Simulation summary

Crystal  Space group  Method  net magnetic moment μ [μB/atom]
FeCl4  Cmmm  r2SCAN+U+rVV10  0.00